Compound	Theory	Remark	Result
Cl interstitial in amorphous In-Ga-Zn-O (In:Ga:Zn = 1:1:4)	HISS	a learned potential made the glass; not checked against measurements; a lower hop is often missed; one hop doesn't show how mobile it is	site-to-site standard deviation of the lowest single-hop migration barrier of Cl in charge state -1 0.70 eV
vacant O site in amorphous In–Sn oxide (In:Sn = 5:1)	HSE06	a learned potential made the glass; not checked against measurements	std. dev. over sites of the lowest single-hop barrier for the vacancy to move, charge +2 0.42 eV
Cl occupying the oxygen site in amorphous 4:2:3 In-Ga-Zn oxide	HSE06 (relaxed in HSE06)	a learned potential made the glass; not checked against measurements; a lower hop is often missed; one hop doesn't show how mobile it is	site-to-site standard deviation of the lowest single-hop migration barrier of Cl in charge state +1 0.51 eV
interstitial H in amorphous In-Ga-Sn oxide (In:Ga:Sn = 4:1:1)	r2SCAN	a learned potential made the glass; not checked against measurements; in r2SCAN it would probably ionise first at most sites	spread (1σ) over sites in the smallest single-hop diffusion barrier of H among the cations, charge state -1 0.39 eV